[r²SCAN on r²SCAN+rVV10 geometries] Ru(0001), with a quarter layer of O in hcp hollows (2×2), intact adsorbed Hf(OtBu)4, coverage 0.57 per nm² (remark: a bond of the surface opens): work function with the adsorbate present = 4.25 eV
[r²SCAN molecular dynamics] rearranged form of fluorinated β-Ga2O3(010), with terminal F and bridging F, recoil ejection of O from the surface, single trajectory, 12.45 eV given to the O 1.75 Å lower than the top atom of the slab (3 O-Ga bonds to the surface), directed 50° off the outward normal along a random unobstructed azimuth, 1.37 nm² lateral cell, 0 K: potential energy change at 82.7 fs = 9.61 eV
[PBEsol on r²SCAN+rVV10 geometries] isolated ZnO(0001) slab of 6 cation planes built from the P6_3mc wurtzite phase, 2×2 slab, positive and negative faces covered with OH⁻ and H⁺, respectively, at 1 per 36 Å² each (remark: not checked against measurements; unsure, as the film's gap is nearly or fully closed in r2SCAN+rVV10; includes the effect of the field from its faces' net charge; the bare film is only metastable): ΔE_rxn per pair of charges added to the faces (clean-slab reference, H2O consumed, exothermic if negative) = -3.230 eV
[TASK] single O vacancy near where noncrystalline Al2O3 meets the (001) face of SnO, distance from interface 1 into the amorphous Al2O3: 1.1 Å (remark: one site in one model; shallow levels aren't counted): sole stable charge state within the SnO band gap = 0.00 e
[PBE0-D3(BJ)] the gas-phase reaction Hf(OMe)3(SH) → Hf(OMe)3 + SH (remark: not checked against measurements): entropy of reaction, ΔS_rxn (T = 298 K, P = 1 bar) = 155 J/(mol K)
[hybrid DFT (HSE06)] diamond cubic Si (space group Fd-3m), In_Si-Au_Si, ground-state structure at each charge state q (remark: the spin is unsure): (+1/0) charge transition level above the VBM at -1.5% hydrostatic volume change = 0.225 eV, (+1/0) charge transition level above the VBM at +1.5% hydrostatic volume change = 0.218 eV, ε(+1/0) − E_VBM at -2% (001) biaxial strain, lowest-energy orientation = 0.216 eV, ε(+1/0) − E_VBM at +2% (001) biaxial strain, lowest-energy orientation = 0.110 eV, thermodynamic transition level (+1/0) relative to the valence band maximum, uniaxial stress along [110] giving -1% strain, energetically preferred orientation = 0.151 eV, thermodynamic transition level (+1/0) relative to the valence band maximum, uniaxial stress along [110] giving +1% strain, energetically preferred orientation = 0.219 eV
[r²SCAN molecular dynamics] 4.9 nm⁻² single-silanol α-cristobalite SiO2(101) modified by 1.2 nm⁻² HCl, recoil ejection of H2O from the surface, T = 0 K, supercell area 1.63 nm², one trajectory following a 7.274 eV outward normal recoil of the whole H2O species, with its O atom 1.40 Å deeper than the topmost atom and 1 O–Si bond to the surface (remark: may be off, as the trajectory didn't conserve energy well): potential energy change at 6.38 fs = 2.01 eV, potential energy change at 13.99 fs = 3.73 eV, potential energy change at 24.44 fs = 4.35 eV, potential energy change at 39.95 fs = 4.86 eV, potential energy change at 56.24 fs = 5.21 eV, potential energy change at 76.67 fs = 5.71 eV
[collision-limit rate theory on PW6B95-D3(BJ)//ωB97X-D3(BJ)] gas-phase proton-transfer reaction RuH2Cl2 + H2 → RuH3Cl + HCl (remark: the same calculation in ωB97M-V missed its lab check on rates; no saddle was found, and the real rate may be far lower; a species has a lower, rearranged form; the pair may lose H2 instead; needs a change of spin, so may be far slower; a species is a high-lying singlet, not what would really form): log10 of the upper limit to the high-pressure rate constant (cm³ molecule⁻¹ s⁻¹) for the singlet pathway at 100 °C = -23.9, log10 of the upper limit to the high-pressure rate constant (cm³ molecule⁻¹ s⁻¹) for the singlet pathway at 200 °C = -20.6, log10 of the upper limit to the high-pressure rate constant (cm³ molecule⁻¹ s⁻¹) for the singlet pathway at 300 °C = -18.4, log10 of the upper limit to the high-pressure rate constant (cm³ molecule⁻¹ s⁻¹) for the singlet pathway at 400 °C = -16.9